Computed values

wurtzite AlN, Ru substitutional on Al, charge -1, spin 1, about C3v symmetry, nucleus: Al with 4 N at 1.85 to 1.92 Å, 2.92 Å from the atom with the most spin, mean of 3 alike | DFT-HSE06 (remark: the ground state is unsure; the isotropic part lacks core polarization) | a_iso(²⁷Al) -0.94 MHz | ²⁷Al anisotropic hyperfine constant b (A∥ = a + 2b) 0.75 MHz
α-Al2O3 [R-3c], Nb on Al's site, charge -1, spin 3/2, about C3 symmetry, nucleus: Al with 6 O at 1.84 to 2.01 Å, 3.52 Å from the atom with the most spin, mean of 3 alike | DD-PBE0 on HSE06 geometries (remark: the isotropic part lacks core polarization) | a_iso(²⁷Al) 6.88 MHz | ²⁷Al anisotropic hyperfine constant b (A∥ = a + 2b) 0.66 MHz